The (010) surface of CuInTe2 (C2/m) (4.1 Å film) was studied in DFT (PBE), where its surface energy equals 0.07 J/m².
orthorhombic TaNb2V3N6 (Amm2) was studied in DFT (PBEsol), where its volume equals 9.4 Å³ per atom.